Computed values

N-precovered Ru(0001) (5.9 N per nm²) with adsorbed NH3, periodic surface cell of 1.02 square nanometres
functional: rev-vdW-DF2
adsorbate net charge from Bader charge analysis: 0.18 e
adsorption-induced work function shift Δφ: -0.84 eV
highest unscaled harmonic adsorbate frequency ω_max: 3416 cm⁻¹

MoNCl3(ads) on β-Mo2N(001) (Mo/N-term.)
functional: rev-vdW-DF2
adsorbate net charge from Bader charge analysis: -1.42 e
work function shift on adsorption at 1 adsorbate per 1.08 nm²: 0.55 eV
highest unscaled harmonic adsorbate frequency ω_max: 825 cm⁻¹